Relaxed structures from a DFT study of Sr on Ge's site in GeSi3 (P-4m2)

They can include metastable forms and reference structures, such as a clean host or a free molecule. Learned potentials proposed many of the starting structures, and made any amorphous part.

A periodic cell (Ge11Si36Sr, charge -2), relaxed in r2SCAN with forces of up to 0.16 eV/Å left:
48
Lattice="-3.8855 -7.7711 -5.4926 3.8855 -7.7711 5.4926 -7.7711 3.8855 5.4926" pbc="T T T"
Si -5.86 -5.747 -2.746
Si -2.006 -5.716 -2.726
Si -1.94 -9.683 -2.637
Si -1.977 -11.656 -1.378
Si -5.862 -7.671 -1.407
Si -1.956 -7.674 -1.425
Si -5.913 -3.819 -1.407
Si -1.996 -3.794 -1.412
Ge -0.034 -7.777 0.002
Ge -7.797 -7.732 0.014
Ge -3.894 -7.714 -0.03
Ge -3.934 -3.842 -0.003
Ge -0.056 -11.741 0.061
Ge -7.762 -3.833 0.116
Si -0.032 -13.7 1.415
Si -3.943 -9.654 1.388
Si -0.068 -9.746 1.362
Si -3.927 -5.795 1.389
Si -0.044 -5.801 1.382
Si -7.832 -1.867 1.448
Si -3.924 -1.879 1.358
Si -7.816 -5.811 1.452
Si -0.075 -2.92 2.138
Si -2 -9.651 2.732
Si 1.855 -9.657 2.716
Si -5.89 -9.611 2.718
Si -1.983 -5.774 2.733
Si 1.872 -5.801 2.743
Si -5.85 -1.894 2.738
Si -5.857 -5.794 2.776
Si -2.054 -1.843 2.775
Si -4.851 -11.597 3.386
Si -1.947 -7.716 4.049
Si 2.043 -7.75 4.049
Si -5.889 -7.74 4.126
Si -5.859 -3.84 4.091
Si -1.978 -3.82 4.067
Si -5.832 0.051 4.059
Ge 0.053 -7.756 5.383
Ge -7.811 -0.015 5.423
Ge -3.897 -7.752 5.466
Ge -3.915 -3.872 5.509
Ge -0.052 -3.847 5.506
Sr -7.045 3.135 5.504
Si -0.001 -5.84 6.832
Si -3.959 -5.826 6.885
Si -3.962 -1.913 6.894
Si -1.944 -5.853 8.129

A periodic cell (Ge11Si36Sr, charge +2), relaxed in r2SCAN with forces of up to 0.13 eV/Å left:
48
Lattice="-3.8855 -7.7711 -5.4926 3.8855 -7.7711 5.4926 -7.7711 3.8855 5.4926" pbc="T T T"
Si -1.993 -5.818 -2.791
Si -1.92 -9.716 -2.672
Si -5.883 -5.815 -2.731
Si -1.984 -11.675 -1.387
Si -5.853 -7.732 -1.378
Si -1.964 -7.727 -1.415
Si -1.992 -3.856 -1.4
Si -5.768 -3.844 -1.425
Ge -3.934 -11.608 0.002
Ge -0.03 -11.644 -0.021
Ge -0.019 -7.772 -0.015
Ge -3.889 -7.703 -0.033
Ge -3.881 -3.858 0.02
Ge -0.043 -3.935 -0.022
Ge -7.688 -3.85 -0.031
Sr -10.822 -4.541 0.058
Si -0.101 -13.486 1.436
Si -0.01 -9.689 1.423
Si -3.891 -9.632 1.359
Si -0.033 -5.863 1.442
Si -7.815 -5.817 1.375
Si -3.926 -5.796 1.397
Si -7.827 -1.881 1.367
Si -3.946 -1.893 1.368
Si -0.102 -2.658 1.986
Si -5.864 -9.577 2.649
Si -1.962 -9.676 2.726
Si -5.874 -5.779 2.732
Si -1.993 -5.802 2.746
Si -5.887 -1.919 2.721
Si 1.915 -9.676 2.783
Si 1.908 -5.837 2.769
Si -2.108 -1.914 2.828
Si -5.057 -11.606 3.403
Si -5.864 -7.716 4.084
Si -1.958 -7.732 4.081
Si -2.019 -3.883 4.121
Si -5.865 -3.848 4.073
Si -5.85 0.011 4.095
Si 2.027 -7.704 4.197
Ge -3.916 -7.735 5.46
Ge 0.007 -7.739 5.45
Ge -3.951 -3.873 5.509
Ge -3.915 0.008 5.496
Si -3.97 -5.81 6.882
Si -0.036 -5.778 6.896
Si -3.955 -1.932 6.883
Si -2.011 -5.883 8.164

A periodic cell (Ge11Si36Sr, charge +2), relaxed in r2SCAN with forces of up to 0.12 eV/Å left:
48
Lattice="-3.8855 -7.7711 -5.4926 3.8855 -7.7711 5.4926 -7.7711 3.8855 5.4926" pbc="T T T"
Si -5.834 -5.87 -2.734
Si -5.822 -7.801 -1.383
Si -1.956 -7.794 -1.36
Si -5.871 -3.91 -1.388
Si -1.979 -3.908 -1.359
Si -1.967 -11.719 -1.308
Ge -3.892 -7.797 0.021
Ge -7.849 -3.917 -0.011
Ge -3.925 -3.921 0.001
Si -3.917 -9.73 1.416
Si -7.76 -5.859 1.387
Si -3.908 -5.849 1.401
Si -0.011 -5.814 1.436
Si -7.759 -1.964 1.388
Si -3.896 -1.972 1.37
Si 0 -9.655 1.469
Si 0.076 -13.383 1.589
Si 0.057 -2.413 1.754
Si -5.841 -5.85 2.744
Si -5.824 -1.951 2.727
Si -5.844 -9.758 2.768
Si -1.984 -9.749 2.755
Si -9.615 -5.882 2.841
Si -1.979 -5.853 2.751
Si -9.631 -1.969 2.813
Si -1.988 -1.99 2.79
Si 0.905 -7.81 3.274
Si -5.922 -11.673 4.127
Si -5.866 -7.791 4.069
Si -2.1 -7.805 4.076
Si -5.833 -3.896 4.061
Si -1.988 -3.949 4.135
Si -5.789 -0.015 4.055
Sr 2.933 -7.987 5.433
Ge -7.75 0.053 5.41
Ge -7.767 -7.808 5.496
Ge -3.983 -7.799 5.501
Ge -0.191 -7.785 5.469
Ge -7.752 -3.863 5.474
Ge -3.934 -3.916 5.509
Ge -0.046 -3.896 5.52
Ge -3.887 -0.031 5.497
Si -3.861 -5.871 6.883
Si -0.008 -5.843 6.894
Si -3.873 -1.97 6.886
Si -5.781 -5.928 8.199
Si -5.815 -1.89 8.19
Si -1.94 -5.825 8.25

A periodic cell (Ge11Si36Sr, charge +2), relaxed in r2SCAN with forces of up to 0.15 eV/Å left:
48
Lattice="-3.8855 -7.7711 -5.4926 3.8855 -7.7711 5.4926 -7.7711 3.8855 5.4926" pbc="T T T"
Si -5.852 -5.835 -2.726
Si -1.95 -11.706 -1.389
Si -5.819 -7.758 -1.378
Si -1.931 -7.754 -1.418
Si -5.727 -3.867 -1.419
Si -1.955 -3.88 -1.405
Ge -3.9 -11.627 0
Ge -3.854 -7.726 -0.035
Ge -7.649 -3.887 -0.036
Ge -3.839 -3.876 0.02
Sr -10.775 -4.517 0.068
Si -0.07 -13.495 1.448
Si -3.855 -9.652 1.356
Si 0.019 -9.713 1.414
Si -7.78 -5.852 1.373
Si -0.003 -5.883 1.442
Si -3.893 -5.818 1.395
Si -7.797 -1.915 1.363
Si -3.912 -1.912 1.371
Si -0.068 -2.668 1.968
Si -5.826 -9.626 2.647
Si -1.928 -9.702 2.725
Si -5.842 -5.818 2.732
Si -1.963 -5.827 2.746
Si -9.731 -1.957 2.703
Si -5.856 -1.953 2.719
Si 1.936 -9.699 2.779
Si -9.656 -5.861 2.818
Si 1.939 -5.869 2.769
Si -2.072 -1.941 2.829
Si -5.005 -11.664 3.382
Si -5.831 -7.76 4.079
Si -1.924 -7.757 4.082
Si -5.833 -3.883 4.068
Si -1.987 -3.91 4.122
Si -5.816 -0.028 4.098
Si 2.063 -7.738 4.198
Ge -7.769 -7.783 5.467
Ge -3.885 -7.769 5.456
Ge 0.039 -7.755 5.455
Ge -7.756 -3.905 5.473
Ge -3.921 -3.905 5.507
Ge -7.781 -0.065 5.465
Ge -3.879 -0.028 5.497
Si -3.949 -5.844 6.877
Si -0.012 -5.786 6.911
Si -3.922 -1.967 6.886
Si -2 -5.928 8.17

A periodic cell (Ge11Si36Sr, charge -1, atomic moments summing to 0.4 μB), relaxed in r2SCAN with forces of up to 0.12 eV/Å left:
48
Lattice="-3.8855 -7.7711 -5.4926 3.8855 -7.7711 5.4926 -7.7711 3.8855 5.4926" pbc="T T T"
Sr -3.849 -7.786 -4.511
Si -5.936 -5.832 -2.727
Si -2.042 -11.678 -1.485
Si -5.853 -7.783 -1.408
Si -1.942 -7.734 -1.427
Si -5.81 -3.87 -1.443
Si -1.956 -3.809 -1.421
Ge -7.796 -3.857 -0.083
Ge -3.888 -7.767 -0.028
Ge -3.881 -3.888 -0.016
Si -0.01 -9.749 1.306
Si -7.762 -5.797 1.332
Si -0.006 -5.759 1.325
Si -7.782 -1.929 1.341
Si -3.903 -1.917 1.332
Si -3.902 -9.71 1.366
Si -3.89 -5.826 1.38
Si -0.03 -12.692 2.004
Si 0.033 -2.88 2.057
Si -5.836 -9.74 2.705
Si -1.938 -9.72 2.682
Si 1.882 -9.666 2.714
Si 1.89 -5.87 2.723
Si -5.842 -5.823 2.711
Si -1.938 -5.827 2.708
Si -5.835 -1.927 2.696
Si -9.617 -5.811 2.784
Si -2.027 -1.984 2.785
Si -9.641 -1.869 2.789
Si -5.859 -7.788 4.026
Si -1.98 -7.781 4.035
Si -5.842 -3.872 4.041
Si -5.817 0.038 4.004
Si -5.914 -11.642 4.072
Si 2.037 -7.769 4.095
Si -2.017 -3.92 4.105
Ge -7.838 -7.822 5.364
Ge -3.932 -7.756 5.446
Ge 0.006 -7.774 5.369
Ge -7.76 0.082 5.386
Ge -7.763 -3.865 5.467
Ge -3.945 -3.908 5.512
Ge -0.046 -3.883 5.474
Ge -3.929 -0.011 5.48
Si -0.045 -5.857 6.815
Si -3.933 -5.849 6.893
Si -3.927 -1.949 6.889
Si -1.946 -5.776 8.194

A periodic cell (Ge23Si72Sr, charge -1, atomic moments summing to 0.5 μB), relaxed in r2SCAN:
96
Lattice="7.7711 0 -10.9852 3.8855 11.6566 -5.4926 7.7711 3.8855 10.9852" pbc="T T T"
Sr 11.626 11.627 -15.466
Si 9.674 7.749 -12.357
Si 9.699 11.66 -12.377
Si 13.598 11.668 -12.378
Ge 11.647 7.776 -10.992
Ge 11.65 11.659 -10.981
Si 7.758 5.812 -9.602
Si 11.649 5.842 -9.581
Si 7.759 9.733 -9.578
Si 11.654 9.714 -9.578
Si 15.547 13.613 -9.58
Si 7.763 2.844 -8.994
Si 9.7 5.835 -8.255
Si 9.708 9.727 -8.252
Si 9.787 1.976 -8.195
Si 13.599 9.719 -8.24
Si 5.838 9.778 -8.24
Si 5.855 7.8 -6.954
Si 5.793 3.91 -6.86
Si 9.731 3.92 -6.874
Si 9.704 7.785 -6.911
Si 13.588 7.778 -6.894
Si 9.737 11.669 -6.903
Si 13.608 11.666 -6.895
Si 5.701 11.653 -6.825
Ge 7.753 11.664 -5.578
Ge 3.861 3.888 -5.453
Ge 7.768 3.889 -5.495
Ge 11.663 3.915 -5.462
Ge 7.763 7.772 -5.505
Ge 11.64 7.78 -5.5
Ge 11.666 11.667 -5.501
Ge 15.549 11.657 -5.492
Si 3.866 1.945 -4.082
Si 7.767 1.956 -4.087
Si 7.765 5.837 -4.089
Si 3.875 5.865 -4.109
Si 11.661 5.861 -4.074
Si 7.794 9.747 -4.133
Si 11.654 9.729 -4.097
Si 15.537 9.714 -4.088
Si 11.646 13.609 -4.092
Si 15.514 13.633 -4.127
Si 3.893 8.78 -3.446
Si 5.819 1.943 -2.758
Si 9.713 1.948 -2.751
Si 5.815 5.828 -2.763
Si 9.711 9.717 -2.755
Si 13.591 13.606 -2.754
Si 1.943 1.876 -2.741
Si 9.704 5.834 -2.748
Si 13.586 5.793 -2.736
Si 5.916 9.708 -2.708
Si 13.591 9.724 -2.749
Si 17.398 13.573 -2.701
Si 1.96 3.864 -1.461
Si 5.802 3.89 -1.411
Si 9.672 3.894 -1.404
Si 13.685 3.897 -1.361
Si 5.828 7.759 -1.4
Si 9.697 7.778 -1.4
Si 13.564 7.763 -1.437
Si 9.706 11.664 -1.412
Si 13.59 11.673 -1.399
Ge 11.656 3.892 -0.083
Ge 15.54 7.811 -0.113
Ge 3.863 3.897 -0.009
Ge 7.736 3.89 -0.008
Ge 7.766 7.753 0.022
Ge 11.646 7.782 -0.005
Ge 7.775 11.661 0.004
Ge 11.643 11.675 -0.002
Ge 15.514 11.671 0.033
Si 3.896 1.932 1.364
Si 7.768 5.821 1.421
Si 11.628 5.816 1.369
Si 7.771 9.712 1.407
Si 11.647 9.731 1.4
Si 11.652 13.614 1.416
Si 5.815 1.95 2.738
Si 5.82 5.828 2.75
Si 13.593 9.701 2.734
Si 9.713 5.826 2.751
Si 13.515 5.857 2.79
Si 9.709 9.721 2.75
Si 9.699 13.652 2.75
Si 5.818 3.892 4.096
Si 9.708 3.889 4.092
Si 9.711 7.776 4.096
Si 9.693 11.693 4.059
Ge 11.665 11.645 5.39
Ge 7.764 3.892 5.495
Ge 11.637 3.889 5.502
Ge 7.763 7.766 5.49
Si 7.764 5.836 6.909
Si 9.717 9.722 8.225

A periodic cell (Ge11Si36Sr, charge -1, atomic moments summing to 0.4 μB), relaxed in r2SCAN:
48
Lattice="-3.8855 -7.7711 -5.4926 3.8855 -7.7711 5.4926 -7.7711 3.8855 5.4926" pbc="T T T"
Si -1.952 -9.81 -2.73
Si -5.88 -5.839 -2.643
Si -1.944 -11.743 -1.416
Si -5.814 -7.847 -1.41
Si -1.915 -7.843 -1.428
Si -1.954 -3.936 -1.393
Si -5.874 -3.901 -1.333
Ge -3.849 -7.793 -0.025
Ge -7.86 -3.919 -0.008
Ge -3.895 -3.921 0.03
Ge -0.003 -3.82 0.007
Sr -0.411 -14.786 0.367
Si -0.011 -9.768 1.326
Si -0.013 -5.806 1.322
Si -3.854 -9.73 1.364
Si -7.801 -5.874 1.387
Si -3.878 -5.868 1.405
Si -7.785 -1.986 1.377
Si -3.853 -1.987 1.423
Si 0.029 -1.946 1.427
Si 0.019 -12.492 2.22
Si -5.78 -9.809 2.698
Si -1.92 -9.787 2.732
Si -5.84 -5.88 2.712
Si -1.918 -5.871 2.732
Si -5.831 -1.973 2.723
Si -9.665 -1.992 2.778
Si -1.894 -2.035 2.763
Si 1.639 -7.9 3.71
Si -5.809 -7.847 4.008
Si -1.94 -7.83 4.05
Si -5.833 -3.929 4.045
Si -5.928 -11.711 4.061
Si -1.96 -3.955 4.098
Si -5.846 -0.033 4.069
Ge -7.748 -7.796 5.41
Ge -3.889 -7.831 5.447
Ge 0.012 -7.84 5.467
Ge -3.908 -3.954 5.478
Ge -7.754 -3.888 5.479
Ge 0.006 -3.925 5.487
Ge -3.897 -0.044 5.471
Si -3.864 -5.902 6.851
Si 0.013 -5.873 6.875
Si -3.857 -1.997 6.856
Si -5.838 -6.002 8.118
Si -5.841 -1.966 8.144
Si -1.927 -5.863 8.226

A periodic cell (Ge23Si72Sr, charge -1, atomic moments summing to 0.4 μB), relaxed in r2SCAN:
96
Lattice="7.7711 0 -10.9852 3.8855 11.6566 -5.4926 7.7711 3.8855 10.9852" pbc="T T T"
Si 9.779 9.651 -13.733
Si 9.697 7.758 -12.363
Si 9.722 11.619 -12.398
Si 13.584 11.594 -12.418
Ge 7.768 7.801 -10.972
Ge 11.662 7.753 -10.99
Ge 11.662 11.651 -10.986
Si 11.658 5.823 -9.58
Si 7.773 5.865 -9.572
Si 7.761 9.736 -9.581
Si 11.659 9.703 -9.589
Si 15.531 13.552 -9.635
Si 7.802 3.066 -8.779
Si 9.711 9.71 -8.257
Si 13.606 9.699 -8.251
Si 9.776 1.895 -8.224
Si 5.831 5.835 -8.236
Si 9.721 5.809 -8.242
Si 5.842 9.742 -8.227
Si 13.62 13.574 -8.243
Si 5.773 1.98 -8.135
Si 9.72 3.859 -6.901
Si 5.82 7.78 -6.904
Si 9.706 7.766 -6.919
Si 13.605 7.757 -6.909
Si 5.714 11.648 -6.871
Si 9.707 11.638 -6.891
Si 13.609 11.639 -6.896
Si 5.811 3.931 -6.841
Ge 3.898 0.005 -5.492
Ge 7.787 3.875 -5.471
Ge 11.665 3.884 -5.481
Ge 3.901 7.795 -5.466
Ge 7.77 7.759 -5.502
Ge 11.649 7.779 -5.527
Ge 7.721 11.627 -5.548
Ge 11.659 11.648 -5.506
Ge 15.553 11.636 -5.499
Ge 3.877 3.918 -5.447
Si 7.778 1.936 -4.071
Si 3.902 1.958 -4.105
Si 7.78 5.826 -4.077
Si 3.875 5.861 -4.069
Si 11.655 5.85 -4.113
Si 7.752 9.711 -4.101
Si 11.657 9.707 -4.1
Si 15.559 9.695 -4.094
Si 3.904 9.758 -4.114
Si 11.664 13.59 -4.093
Si 15.586 13.567 -4.073
Si 1.99 1.876 -2.761
Si 13.61 5.847 -2.811
Si 5.8 9.647 -2.766
Si 9.705 9.698 -2.769
Si 13.608 9.693 -2.768
Si 9.711 13.58 -2.765
Si 13.617 13.575 -2.762
Si 5.829 1.917 -2.745
Si 1.948 5.83 -2.736
Si 5.828 5.816 -2.742
Si 9.73 5.824 -2.745
Si 13.24 3.795 -1.767
Si 1.969 3.855 -1.447
Si 5.817 3.87 -1.413
Si 9.696 3.874 -1.41
Si 5.847 7.75 -1.389
Si 9.718 7.767 -1.402
Si 13.598 7.761 -1.408
Si 9.71 11.638 -1.421
Si 13.617 11.638 -1.414
Ge 15.57 7.862 -0.05
Ge 3.88 3.872 -0.002
Ge 7.754 3.87 -0.006
Ge 11.637 3.851 0.004
Ge 7.782 7.741 0.011
Ge 11.66 7.775 -0.001
Ge 7.75 11.608 -0.044
Ge 11.663 11.637 -0.032
Sr 15.08 4.707 0.329
Si 3.897 1.907 1.368
Si 7.79 5.807 1.412
Si 11.676 5.829 1.398
Si 7.783 9.695 1.402
Si 11.667 9.722 1.405
Si 11.697 13.576 1.376
Si 9.716 13.455 2.643
Si 5.836 5.804 2.74
Si 9.722 9.687 2.742
Si 9.731 5.796 2.752
Si 5.828 3.867 4.085
Si 9.733 3.857 4.09
Si 9.733 7.754 4.09
Si 9.742 11.613 4.107
Ge 7.776 3.866 5.474
Ge 7.778 7.754 5.475
Si 7.818 5.815 6.879

A periodic cell (Ge11Si36Sr), relaxed in r2SCAN with forces of up to 0.21 eV/Å left:
48
Lattice="-3.8855 -7.7711 -5.4926 3.8855 -7.7711 5.4926 -7.7711 3.8855 5.4926" pbc="T T T"
Si -5.759 -5.811 -2.774
Si -1.893 -11.645 -1.403
Si -1.901 -7.773 -1.412
Si -5.791 -7.748 -1.415
Si -5.821 -3.871 -1.413
Si -1.951 -3.907 -1.422
Ge -7.796 -3.867 -0.051
Ge -3.855 -11.632 -0.038
Ge -7.743 -7.751 -0.02
Ge -3.842 -7.764 -0.012
Ge -3.871 -3.889 -0.012
Sr -0.797 -0.582 0.183
Si 0.037 -5.636 1.336
Si 0.099 -13.431 1.425
Si -3.87 -9.704 1.388
Si -7.744 -5.799 1.362
Si -3.851 -5.825 1.385
Si -7.734 -1.929 1.365
Si -3.87 -1.938 1.367
Si 0.068 -9.552 1.475
Si 0.011 -2.924 2.067
Si -1.925 -9.714 2.737
Si -5.802 -5.8 2.714
Si -1.893 -5.824 2.713
Si -5.797 -1.915 2.708
Si -5.808 -9.726 2.753
Si -9.638 -5.819 2.757
Si -9.639 -1.95 2.75
Si -2.003 -1.968 2.824
Si 1.09 -7.786 3.363
Si -5.798 -3.859 4.047
Si -5.743 0.055 3.993
Si -5.935 -11.628 4.139
Si -2.006 -7.768 4.054
Si -5.829 -7.738 4.052
Si -1.947 -3.925 4.109
Ge -7.721 0.109 5.317
Ge -3.917 -7.751 5.472
Ge -7.729 -7.715 5.487
Ge -0.088 -7.749 5.468
Ge -3.892 -3.9 5.502
Ge -7.713 -3.772 5.471
Si -3.815 -5.836 6.88
Si 0.06 -5.776 6.861
Si -3.839 -1.937 6.859
Si -5.79 -1.855 8.145
Si -5.726 -5.92 8.207
Si -1.858 -5.756 8.206

A periodic cell (Ge11Si36Sr, charge +2), relaxed in HSE06:
48
Lattice="-3.8855 -7.7711 -5.4926 3.8855 -7.7711 5.4926 -7.7711 3.8855 5.4926" pbc="T T T"
Sr -3.872 -7.659 -4.293
Si -5.902 -5.74 -2.679
Si -1.924 -11.722 -1.374
Si -5.801 -7.762 -1.428
Si -1.945 -7.764 -1.413
Si -2.024 -3.834 -1.376
Si -6.013 -3.836 -1.341
Ge -3.879 -7.772 -0.01
Ge -8.064 -3.866 -0.004
Ge -3.985 -3.89 0.005
Si -7.821 -5.851 1.322
Si -7.814 -1.905 1.329
Si -3.87 -1.94 1.343
Si 0.017 -9.794 1.368
Si -3.869 -9.723 1.369
Si -3.887 -5.832 1.38
Si 0.014 -5.795 1.367
Si 0.003 -2.735 1.853
Si 0.018 -12.62 2.016
Si -5.867 -9.711 2.619
Si -5.846 -1.96 2.65
Si -1.928 -9.746 2.714
Si -5.859 -5.826 2.664
Si -1.922 -5.818 2.709
Si -9.647 -5.902 2.814
Si -2.009 -2 2.787
Si -9.622 -1.86 2.825
Si -6.119 -11.669 3.897
Si 2.268 -7.782 3.901
Si -5.758 -7.788 3.959
Si -1.798 -7.784 4.001
Si -5.836 -3.894 4.008
Si -5.837 -0.008 3.958
Si -1.957 -3.933 4.119
Ge -7.769 0.02 5.346
Ge -7.681 -7.855 5.355
Ge -3.801 -7.799 5.352
Ge 0.236 -7.778 5.417
Ge -3.924 0.006 5.38
Ge -7.734 -3.892 5.474
Ge -3.935 -3.913 5.457
Ge 0.009 -3.887 5.481
Si -3.894 -5.899 6.765
Si 0.035 -5.832 6.832
Si -3.901 -1.923 6.767
Si -1.976 -5.855 8.113
Si -5.781 -5.873 8.154
Si -5.784 -1.92 8.161

A periodic cell (Ge11Si36Sr, charge +1, net moment 1 μB), relaxed in HSE06 with forces of up to 0.12 eV/Å left:
48
Lattice="-3.8855 -7.7711 -5.4926 3.8855 -7.7711 5.4926 -7.7711 3.8855 5.4926" pbc="T T T"
Si -1.998 -5.769 -2.755
Si -1.918 -9.696 -2.66
Si -5.882 -5.803 -2.747
Si -1.985 -11.677 -1.389
Si -5.847 -7.717 -1.383
Si -1.956 -7.701 -1.414
Si -5.806 -3.853 -1.42
Si -1.995 -3.821 -1.401
Ge -0.051 -11.687 0.011
Ge -0.026 -7.784 0.002
Ge -3.884 -7.731 -0.023
Sr -10.858 -4.55 -0.027
Ge -3.896 -3.875 0.018
Ge -0.051 -3.917 -0.019
Ge -7.706 -3.827 0.019
Si -0.075 -13.584 1.427
Si -3.912 -9.666 1.385
Si -0.021 -9.725 1.402
Si -0.036 -5.853 1.414
Si -7.814 -5.817 1.383
Si -3.929 -5.813 1.398
Si -7.831 -1.867 1.396
Si -3.941 -1.909 1.355
Si -0.095 -2.621 1.982
Si -1.968 -9.677 2.738
Si -5.888 -9.562 2.683
Si -5.875 -5.77 2.75
Si -1.989 -5.8 2.745
Si -5.876 -1.894 2.728
Si 1.898 -9.644 2.773
Si 1.886 -5.837 2.764
Si -2.109 -1.909 2.835
Si -5.002 -11.569 3.407
Si -5.883 -7.702 4.109
Si -1.954 -7.741 4.078
Si -2.024 -3.881 4.126
Si -5.869 -3.829 4.083
Si -5.847 0.044 4.092
Si 2.056 -7.719 4.154
Ge 0.04 -7.774 5.41
Ge -3.909 -7.731 5.465
Ge -3.956 -3.878 5.524
Ge -0.053 -3.862 5.5
Ge -3.911 0.012 5.495
Si -0.002 -5.853 6.827
Si -3.963 -5.819 6.896
Si -3.968 -1.926 6.889
Si -1.95 -5.856 8.129

A periodic cell (Ge11Si36Sr), relaxed in HSE06:
48
Lattice="-3.8855 -7.7711 -5.4926 3.8855 -7.7711 5.4926 -7.7711 3.8855 5.4926" pbc="T T T"
Si -5.844 -5.781 -2.755
Si -2.014 -5.714 -2.722
Si -1.912 -9.67 -2.649
Si -1.977 -11.678 -1.386
Si -5.849 -7.698 -1.388
Si -1.956 -7.666 -1.41
Si -5.846 -3.841 -1.414
Si -1.995 -3.794 -1.384
Sr -10.87 -4.556 -0.087
Ge -0.03 -7.785 0
Ge -7.796 -7.747 0.004
Ge -3.887 -7.744 -0.022
Ge -3.913 -3.877 0.017
Ge -0.054 -3.903 0.006
Ge -7.732 -3.813 0.046
Ge -0.059 -11.735 0.05
Si -0.035 -13.708 1.42
Si -3.928 -9.683 1.401
Si -0.043 -9.747 1.369
Si -0.048 -5.851 1.411
Si -7.812 -5.808 1.396
Si -3.935 -5.821 1.396
Si -7.851 -1.859 1.423
Si -3.944 -1.912 1.352
Si -0.076 -2.591 1.995
Si -1.975 -9.669 2.737
Si -5.9 -9.571 2.7
Si 1.867 -9.642 2.735
Si -1.997 -5.798 2.745
Si -5.878 -1.88 2.734
Si -5.876 -5.777 2.763
Si 1.872 -5.831 2.755
Si -2.103 -1.898 2.834
Si -4.94 -11.568 3.382
Si -5.899 -7.71 4.125
Si -1.945 -7.742 4.075
Si 2.066 -7.746 4.086
Si -2.016 -3.876 4.125
Si -5.867 -3.824 4.083
Si -5.851 0.057 4.099
Ge 0.064 -7.785 5.391
Ge -3.902 -7.737 5.465
Ge -3.951 -3.875 5.526
Ge -0.047 -3.881 5.507
Si 0.029 -5.881 6.823
Si -3.958 -5.825 6.893
Si -3.972 -1.916 6.889
Si -1.926 -5.851 8.117

A periodic cell (Ge11Si36Sr, charge -1, net moment 1 μB), relaxed in HSE06 with forces of up to 0.17 eV/Å left:
48
Lattice="-3.8855 -7.7711 -5.4926 3.8855 -7.7711 5.4926 -7.7711 3.8855 5.4926" pbc="T T T"
Si -5.851 -5.758 -2.755
Si -2.021 -5.7 -2.726
Si -1.913 -9.676 -2.638
Si -1.978 -11.67 -1.382
Si -5.846 -7.677 -1.4
Si -1.945 -7.659 -1.425
Si -5.88 -3.831 -1.404
Si -1.992 -3.78 -1.398
Ge -0.032 -7.795 0.005
Ge -7.789 -7.741 0.008
Ge -3.878 -7.721 -0.03
Sr -10.919 -4.583 -0.03
Ge -3.92 -3.851 0.003
Ge -0.046 -3.904 -0.031
Ge -0.067 -11.758 0.058
Ge -7.754 -3.82 0.079
Si -3.929 -1.887 1.348
Si -0.036 -13.721 1.411
Si -0.058 -9.763 1.36
Si -3.938 -9.658 1.389
Si -7.805 -5.808 1.421
Si -3.922 -5.798 1.388
Si -0.04 -5.834 1.381
Si -7.85 -1.859 1.435
Si -0.062 -2.756 2.07
Si -1.989 -9.663 2.733
Si -5.894 -9.598 2.711
Si 1.848 -9.634 2.73
Si -1.98 -5.787 2.74
Si -5.864 -1.896 2.728
Si -5.858 -5.79 2.769
Si 1.868 -5.824 2.752
Si -2.074 -1.867 2.803
Si -4.901 -11.596 3.383
Si -5.904 -7.729 4.128
Si -1.944 -7.733 4.07
Si 2.076 -7.744 4.082
Si -5.864 -3.836 4.088
Si -2.013 -3.843 4.099
Si -5.838 0.04 4.08
Ge 0.069 -7.761 5.382
Ge -3.906 -7.743 5.462
Ge -3.941 -3.88 5.528
Ge -0.057 -3.855 5.503
Si 0.009 -5.854 6.829
Si -3.97 -5.832 6.898
Si -3.969 -1.915 6.896
Si -1.943 -5.864 8.129

A periodic cell (Ge11Si36Sr, charge -2), relaxed in HSE06:
48
Lattice="-3.8855 -7.7711 -5.4926 3.8855 -7.7711 5.4926 -7.7711 3.8855 5.4926" pbc="T T T"
Si -5.743 -5.712 -2.732
Si -1.894 -11.62 -1.432
Si -5.794 -7.658 -1.402
Si -1.884 -7.712 -1.424
Si -1.947 -3.859 -1.427
Si -5.842 -3.804 -1.379
Sr -0.731 -0.75 -0.051
Ge 0.003 -11.813 0.006
Ge -3.829 -11.622 -0.015
Ge -7.744 -7.729 -0.009
Ge -3.824 -7.736 -0.012
Ge -3.87 -3.852 0.008
Ge -7.813 -3.825 -0.03
Si 0.021 -9.814 1.323
Si 0.063 -5.817 1.336
Si 0.028 -13.759 1.385
Si -3.831 -9.68 1.391
Si -7.749 -5.768 1.372
Si -3.832 -5.805 1.405
Si -7.78 -1.904 1.393
Si -3.875 -1.912 1.411
Si 0.012 -2.928 2.095
Si -5.766 -9.696 2.733
Si -1.875 -9.674 2.738
Si -5.804 -5.801 2.735
Si -1.855 -5.776 2.729
Si -9.721 -1.896 2.731
Si -5.825 -1.897 2.737
Si -9.649 -5.777 2.765
Si -1.976 -1.87 2.821
Si 0.944 -7.729 3.306
Si -5.767 0.087 4.013
Si -5.922 -11.587 4.105
Si -5.837 -7.759 4.079
Si -1.913 -7.721 4.065
Si -5.789 -3.853 4.067
Si -1.902 -3.846 4.089
Ge -7.736 -0.009 5.378
Ge -3.884 -7.742 5.464
Ge -0.02 -7.727 5.528
Ge -7.715 -3.929 5.486
Ge -3.857 -3.88 5.504
Si -3.845 -5.823 6.894
Si 0.076 -5.771 6.903
Si -3.828 -1.914 6.871
Si -5.836 -5.877 8.154
Si -1.863 -5.712 8.209
Si -5.784 -1.834 8.162
